crystal	system	method	remark	result
Si(001)-2x1:H	reaction H(g) + H* → H2(g) (abstraction by a radical) at a surface Ge atom next to Ge, 2.36 nm² surface cell	r²SCAN+rVV10	this method missed its lab check on barriers; no saddle was found	energy barrier measured from the start of the path 0.00 eV
(101)-oriented α-cristobalite SiO2 with 4.9 single surface silanol groups per square nanometer	etch step (*O)3SiBr + HCl(g) → (*O)3SiCl + HBr(g) (HCl replacing Br), 1.63 nm² surface cell	HSE06-D3(BJ)//r²SCAN+rVV10 with a CCSD(T) cluster correction	r2SCAN+rVV10 missed its lab check on barriers	ΔE‡ relative to the adsorbed reactants 2.37 eV; saddle-point energy relative to the separated-reactant asymptote 1.91 eV; activation energy of the reverse reaction starting from the adsorbed products 2.25 eV
germanium (100) surface in the 2×1 reconstruction with one hydrogen atom at each end of every dimer	etch step (*Ge)2(*GeH)GeF + HF(g) + HF(g) → (*Ge)2GeF2 + *GeH2 + HF(g) (HF breaking the Ge-Ge dimer bond, with a second HF as the proton's relay), 1.28 nm² surface cell	rev-vdW-DF2//r²SCAN+rVV10	r2SCAN+rVV10 missed its lab check on barriers; a higher saddle may lie on the way	ΔE‡ relative to the adsorbed reactants 1.47 eV; saddle-point energy relative to the separated-reactant asymptote 0.59 eV; activation energy of the reverse reaction starting from the adsorbed products 1.55 eV
Si(110) surface with each topmost Si atom bonded to one F atom	etch step (*Si)(*SiF)SiF2 + HF(g) → (*Si)SiF3 + *SiHF (HF breaking the Si-Si chain bond; once the site has reacted with 1 F2), 1.25 nm² surface cell	HSE06-D3(BJ)//r²SCAN+rVV10 with a ωB97M-V cluster correction	r2SCAN+rVV10 missed its lab check on barriers	ΔE‡ relative to the adsorbed reactants 1.74 eV; saddle-point energy relative to the separated-reactant asymptote 1.47 eV; energy barrier for the reverse reaction 2.62 eV; effective barrier (largest energy rise from an earlier to a later state along the pathway) 1.74 eV
(110) face of GaAs with no preadsorbed species	etch step HF(g) → F (on 1 Ga) + H (on 1 As) (HF splitting its H-F bond, starting over Ga and As), 1.35 nm² surface cell	rev-vdW-DF2//r²SCAN+rVV10	not checked against measurements	ΔE‡ relative to the adsorbed reactants 0.28 eV; saddle-point energy relative to the separated-reactant asymptote -0.20 eV; energy barrier for the reverse reaction 0.39 eV
a-Si3N4 surface bearing 4.3 NH2 groups and 4.3 NH groups per nm²	reaction [C4H10N]H* + RuO4 → [C4H10N]ORuO2(OH)* at a full inhibitor layer of butylamine (bound by BuNH2 → C4H11N*; 1.7 per nm²), 1.16 nm² supercell	r²SCAN+rVV10	not checked against measurements; its edge-sharing tetrahedra may be unusually reactive; one patch of a glass that a learned potential made; the adsorbed precursor is ionized, so this holds only at about one per cell; the slab has a lower form	transition-state energy relative to the adsorbed state 0.98 eV
otherwise H-terminated 4H-SiC(000-1) with bilayer steps	reaction PH3(g) → PH2* + H* (dissociative adsorption) at two neighbouring atoms of a step's edge (bare Si and bare Si), 2.62 nm² surface cell	rev-vdW-DF2//r²SCAN+rVV10	r2SCAN+rVV10 missed its lab check on barriers; a barrierless path may exist; a spin crossing wasn't calculated	forward reaction barrier from the adsorbed state 0.22 eV; activation energy for the back reaction 2.52 eV
bare Ru(0001) surface	reaction SiMe3(OMe) → SiMe3* + OMe* (SiMe3(OMe) = methoxytrimethylsilane), 1.01 nm² supercell	r²SCAN+rVV10	this method missed its lab check on barriers; from a constrained structure, not a true saddle	transition-state energy relative to the adsorbed state 0.76 eV; ΔE‡ relative to the separated reactants -0.29 eV
otherwise clean (11-20)-oriented GaN surface	reaction NH3(g) + C2H5* → NH2* + C2H6(g) (exchange with a surface group; the molecule's H atom bonds to the surface group's C atom, and the rest of the molecule stays on the surface) at a surface Ga atom, H* on an N next to the site, 1.14 nm² cell	r²SCAN+rVV10	not checked against measurements	forward reaction barrier from the adsorbed state 1.79 eV; ΔE_TS with reactants at infinite separation as reference 0.33 eV; reverse reaction barrier relative to the adsorbed product state 1.23 eV
Cu2O(100) with a bridging OH density of 5.6 nm⁻², as a model of the native oxide on Cu	reaction pyridine → C5H4N* + H* (by C-H scission), 1.43 nm² supercell	optB88-vdW//r²SCAN+rVV10	r2SCAN+rVV10 missed its lab check on barriers	transition-state energy relative to the adsorbed state 1.69 eV; ΔE‡ relative to the separated reactants 0.92 eV
a-HfO2 with 6.7 F/nm²	ligand transfer F* + Hacac → acac* + HF, which hands acac to a top Hf atom (originally bonded to 5 F and 1 O), 1.19 nm² surface cell	r²SCAN+rVV10	this method missed its lab check on barriers; a higher saddle may lie on the way; one patch of a glass that a learned potential made; the barrier may be largely the molecule's release from another site; the saddle may be that of another motion; the surface is metastable, as it has a lower form	intrinsic barrier from the adsorbed state 1.28 eV; saddle-point energy relative to the separated reactants -0.36 eV; E_TS − E_intermediate for the reverse step 0.50 eV
Ta2O5 with an amorphous structure	reaction Ta-O + NH3 → Ta-NH2 + H-O of one molecule with one Ta-O bond, one bond chosen as representative, 2.07 Å long, coordination 6 O at the attacked Ta and 3 Ta at the leaving O, angles to the bond at that O 106° and 106°	r²SCAN on r²SCAN+rVV10 geometries	barely checked against measurements; a learned potential made the glass; other bonds change too; probably about 0.2 eV too low, to judge by coupled cluster on molecules; the search is unsure in glasses with a metal; includes the molecule's move from another atom, where it may react more easily; the attacked bond doesn't fully break; a higher saddle may lie on the way	energy barrier relative to the most stable pre-reaction complex at the bond 1.31 eV
bare Mo(110) surface	reaction OMe* → H2C=O* + H* (ligand's decomposition on a metal; following MeOH → OMe* + H), 1.12 nm² surface cell	RPBE//r²SCAN+rVV10	-	activation barrier 0.98 eV; activation energy for the back reaction 0.66 eV
SiN:H (amorphous, H content 20 at.%, model Si44N62H26)	reaction Si-N + CH3OH → Si-OCH3 + H-N of one molecule with one Si-N bond, one typical reaction site, bond length 1.76 Å, first shell of the attacked Si: 4 N, of the leaving N: 1 H and 2 Si at 103° and 121° to the bond	rev-vdW-DF2 on r²SCAN+rVV10 geometries	barely checked against measurements; the glass is a bond-switching model; other bonds change too; probably about 0.2 eV too low, to judge by coupled cluster on molecules; includes the molecule's move from another atom, where it may react more easily; the attacked bond doesn't fully break	energy barrier relative to the most stable pre-reaction complex at the bond 1.58 eV
native oxide of molybdenum, modeled as amorphous MoO3 with 4.1 OH per nm²	reaction C3H9OSi* + H2O → C3H10OSi + OH* at a full inhibitor layer of (dimethylamino)trimethylsilane (bound by SiMe3(NMe2) + H* → SiC3H9* + C2H7N; 2.7 per nm²), 1.46 nm² supercell	HSE06-D3(BJ)//r²SCAN+rVV10	r2SCAN+rVV10 missed its lab check on layers' densities and losses; a higher saddle may lie on the way; one patch of a glass that a learned potential made	transition-state energy relative to the adsorbed state 0.32 eV; ΔE‡ relative to the separated reactants 0.03 eV
bare Cu(111) surface	reaction C5H7O2* + NH3 → Hacac + NH2* at a full inhibitor layer of acetylacetone (enol) (bound by Hacac → C5H7O2* + ½ H2; 2.7 per nm²), 1.48 nm² supercell	r²SCAN+rVV10	this method missed its lab check on layers' densities and losses; includes a rearrangement of the surface; other bonds change too	transition-state energy relative to the adsorbed state 0.98 eV